First-principles data

Formula	Space group	Theory	Remark	Result
orthorhombic MoO₃(100) on top of rhombohedral KPrS₂(101̄4)	-	r2SCAN+rVV10 with HSE06 band edges	4f levels left out	VBO (MoO₃ relative to KPrS₂) -2.57 eV; CBO (MoO₃ relative to KPrS₂) -2.45 eV
I41/amd Sn(100) on P4/mmm FePt(001)	-	r2SCAN+rVV10	-	separation work 2.83 J m⁻²; closest atomic contact across the interface 2.64 Å; ΔΦ (Sn relative to FePt) -0.503 eV
film of Au(001) on PbF₂(111)	-	r2SCAN+rVV10	this method failed a lab check: a work of adhesion's change between two substrates	ideal work of separation (W_sep) 0.600 J m⁻²; work of adhesion W_ad (at most 2γ_metal) 0.595 J m⁻²; contact angle 125 deg
orthorhombic SrV₂O₆(001) on top of orthorhombic Al₂TiO₅(010)	-	r2SCAN+rVV10 with HSE06 band edges	-	VBO (SrV₂O₆ relative to Al₂TiO₅) -0.0927 eV; CBO (SrV₂O₆ relative to Al₂TiO₅) -0.609 eV
monoclinic Y₂MoO₆(100) on top of cubic BaTe(100)	-	r2SCAN+rVV10 with HSE06 band edges	-	VBO (Y₂MoO₆ relative to BaTe) -2.22 eV; CBO (Y₂MoO₆ relative to BaTe) -0.933 eV
hexagonal Dy(0001)/orthorhombic GeSe(100)	-	r2SCAN+rVV10 with HSE06 band edges	this method failed a lab check: a barrier's change between two metals on one substrate; 4f levels left out	Schottky barrier Φ_n 0.0165 eV; Schottky barrier Φ_p 1.32 eV
P-3m1 SrMg2N2(10-11) on P63mc CdSe(11-20)	-	r2SCAN+rVV10	-	separation work 0.581 J m⁻²; closest atomic contact across the interface 2.31 Å; potential step due to the interface dipole -1.87 eV
tetragonal ZnGeP₂(100) on top of kesterite-type Cu₂ZnSnS₄(100)	-	r2SCAN+rVV10	-	separation work 2.03 J m⁻²; closest atomic contact across the interface 2.22 Å; potential step due to the interface dipole -0.0481 eV
cubic C(110) on top of cubic ZnSe(110), fit 2	-	r2SCAN+rVV10	-	closest atomic contact across the interface 2.00 Å
grossite CaAl₄O₇(100) on top of high-temperature BaGeO₃(001)	-	r2SCAN+rVV10 with HSE06 band edges	-	VBO (CaAl₄O₇ relative to BaGeO₃) 0.0398 eV; CBO (CaAl₄O₇ relative to BaGeO₃) 0.414 eV
tetragonal CdSnP₂(110) on top of tetragonal CuInSe₂(110)	-	r2SCAN+rVV10	-	separation work 1.38 J m⁻²; closest atomic contact across the interface 2.22 Å; potential step due to the interface dipole -0.0501 eV
F-43m CuCl(110) on I-42d CuGaSe2(110)	-	r2SCAN+rVV10 with HSE06 band edges	-	VBO (CuCl relative to CuGaSe₂) -0.347 eV; CBO (CuCl relative to CuGaSe₂) 0.653 eV
Pnma GeSe(100) on I-42d CdSnAs2(110)	-	r2SCAN+rVV10	-	separation work 0.377 J m⁻²; closest atomic contact across the interface 2.67 Å; potential step due to the interface dipole -0.114 eV
Pnna SnWO4(010) on R-3c InF3(01-12)	-	r2SCAN+rVV10	-	separation work 0.715 J m⁻²; closest atomic contact across the interface 2.23 Å; potential step due to the interface dipole -2.40 eV
In(001)–ZrSe₂ monolayer interface	-	r2SCAN+rVV10	-	unrelaxed W_sep 0.495 J m⁻²; vertical separation d_z at the interface 3.01 Å; contact work function 4.08 eV; VL shift on addition of the two-dimensional layer 1.01 eV
Ti₃NbC₄	Pm3̄m, #221	r2SCAN	-	density 5.66 g cm⁻³; energy above the lowest-energy combination of other phases 2 meV per atom; cohesive energy 7.29 eV atom⁻¹; DOS at E_F 0.23 per eV per atom
Fm-3m Cu(111) on Fd-3m LuRh2(111), fit 2	-	r2SCAN+rVV10	-	separation work 3.42 J m⁻²; closest atomic contact across the interface 2.42 Å; ΔΦ (Cu relative to LuRh₂) -0.289 eV
orthorhombic CaSc₂O₄(001) on top of tetragonal Ca₄As₂O(001)	-	r2SCAN+rVV10	-	separation work 0.922 J m⁻²; closest atomic contact across the interface 2.35 Å; potential step due to the interface dipole -0.498 eV
face-centered cubic Pd(110) on top of orthorhombic MgTe₂O₅(010)	-	r2SCAN+rVV10	this method failed a lab check: work of separation	separation work 1.13 J m⁻²
orthorhombic HfSi₂(010) on top of rhombohedral Al₂O₃(112̄3)	-	r2SCAN+rVV10	-	closest atomic contact across the interface 2.14 Å; potential step due to the interface dipole 0.791 eV
rhombohedral InSe(0001) on top of monoclinic Zn₃Mo₂O₉(001)	-	r2SCAN+rVV10	-	separation work 0.339 J m⁻²; closest atomic contact across the interface 2.81 Å; potential step due to the interface dipole -0.617 eV
WSeS/HfSSe van der Waals heterostructure	-	r2SCAN+rVV10 with HSE06 band edges	this method failed a lab check: barrier for holes	VBO (HfSSe relative to WSeS) -0.292 eV
cubic ZrO₂(111) on top of apatite Ca₅P₃O₁₂F(0001)	-	r2SCAN+rVV10 with HSE06 band edges	-	VBO (ZrO₂ relative to Ca₅P₃O₁₂F) 0.541 eV; CBO (ZrO₂ relative to Ca₅P₃O₁₂F) -2.01 eV
trigonal Ni₂In₃(101̄0) on top of hexagonal Ti₂AlC(0001)	-	r2SCAN+rVV10	-	separation work 3.69 J m⁻²; closest atomic contact across the interface 2.53 Å; ΔΦ (Ni₂In₃ relative to Ti₂AlC) -0.545 eV